According to hybrid DFT (HSE06), GaNbO4 (space group P2/c) has a calculated least direct gap of 4.89 eV, a calculated band gap with spin-orbit coupling of 4.75 eV, a density of 5.94 g/cm³ and an energy above competing phases of 23 meV/atom. At the DFT (r2SCAN) level, the (112) Pt<sub>2</sub>Ge surface (space group I4/mmm, no. 139) shows a surface energy of 1.3 J/m². According to r2SCAN+rVV10, Ta<sub>10</sub>S<sub>21</sub> (space group Pmma, no. 51) has a calculated band gap of 0.0 eV. According to DFT (r2SCAN), Mg2Hg8SeS9 (space group C2) has an electronic permittivity by r2SCAN of 7.66.